{"formula": "NbSnS₂Se₂", "sg": "P6̄m2", "case": "external pressure of 1.5 GPa", "xc": "HSE06+D3(BJ)", "minimum optical phonon frequency ω_min at the Γ point (imaginary modes negative) [cm⁻¹]": 25.73}
{"formula": "Mg2Zn3Se3Te2", "sg": "R3m", "xc": "MACE-MPA-0+D3(BJ) (machine-learned potential)", "C44 [GPa]": 12.19, "Hill-averaged Poisson ratio": 0.350, "longitudinal sound speed in the polycrystalline material [km/s]": 3.950, "vt (polycrystal) [km/s]": 1.896, "θD from elastic constants [K]": 212.7}
{"formula": "ZrCuAg₂", "sg": "I4̄m2", "xc": "PET-OMAD-S (machine-learned potential)", "remark": "without LO-TO splitting", "ω_max(Γ) [cm⁻¹]": 194}
{"formula": "Ti₄C", "sg": "I4₁/amd", "xc": "vdW-DF3-opt2", "average DOS within approximately ±0.2 eV of the Fermi level [states/eV per atom]": 1.158}
{"formula": "ScGaAlN₃", "sg": "Imm2", "case": "-2% equibiaxial strain in (001)", "xc": "DFT (PBEsol)", "strain energy [meV atom⁻¹]": 13.54, "average in-plane stress (tensile positive) [GPa]": -11.08}
{"formula": "LaNiCu₂", "sg": "R3̄m", "case": "in the unit cell of SrNiCu₂", "xc": "mBEEF", "average DOS within approximately ±0.2 eV of the Fermi level [states/eV per atom]": 0.858, "mean magnitude of the group velocity on the Fermi surface [10⁵ m/s]": 2.609}
{"formula": "Na₃In₃SeS₅", "sg": "P31m", "case": "external pressure of 1 GPa", "xc": "DFT (r2SCAN)", "mean atomic volume [A^3/atom]": 21.2}
{"formula": "Ca3BAsO3", "sg": "P63/mmc", "xc": "hybrid DFT (HSE06)", "theoretical lowest direct bandgap [eV]": 3.059}
{"formula": "CuAgCdSnS4", "sg": "I-4", "xc": "DFT (LDA)", "remark": "doubtful: it includes the strain energy of another functional's geometry", "enthalpy of formation [eV/atom]": -0.44}
{"formula": "Pd₃Pt", "sg": "I4/mmm", "case": "in the unit cell of Rh₃Pt", "xc": "WC", "average DOS within approximately ±0.2 eV of the Fermi level [states/eV per atom]": 1.922, "mean magnitude of the group velocity on the Fermi surface [10⁵ m/s]": 2.843}
{"formula": "KNaZn₂Sb₂", "sg": "P3̄m1", "xc": "PBE0-1/3", "theoretical bandgap energy [eV]": 2.62}
{"formula": "HfRhPt", "sg": "P6₃/mmc", "xc": "OFR2", "average DOS within approximately ±0.2 eV of the Fermi level [states/eV per atom]": 0.579}
{"formula": "Pb₂Ti₃O₈", "sg": "C2/m", "xc": "DFT (r2SCAN)", "theoretical bandgap energy [eV]": 2.00}
{"formula": "Zr₄TiNb₃Ge₄", "sg": "I4̄2m", "xc": "MS-B86bl", "theoretical bandgap energy [eV]": 0.00}
{"formula": "AgAuICl", "sg": "Cm", "xc": "DD-RSH-CAM", "theoretical lowest direct bandgap [eV]": 4.204}
{"formula": "Mo₂S₂SeTe", "sg": "Cm", "xc": "rVV10", "theoretical bandgap energy [eV]": 0.59}